| crystal | system | functional | normal component of the GeCl kinetic energy after 19.91 fs [eV] | normal component of the GeCl kinetic energy after 40.08 fs [eV] | normal component of the GeCl kinetic energy after 61.48 fs [eV] | normal component of the GeCl kinetic energy after 84.84 fs [eV] | normal component of the GeCl kinetic energy after 106.15 fs [eV] | normal component of the GeCl kinetic energy after 126.77 fs [eV] |
|---|---|---|---|---|---|---|---|---|
| dimerized Ge(100) (2×1) with a single Cl chemisorbed on every dimer atom | recoil ejection of GeCl from the surface, GeCl as a whole, 10.4 eV at 50° off the outward normal, random open azimuth, 3 Ge-Ge bonds to substrate, Ge 2.03 Å below the highest atom, lateral cell 1.28 nm², T 0 K, one MD run | r2SCAN molecular dynamics | 3.75 | 2.97 | 2.91 | 3.00 | 2.97 | 2.83 |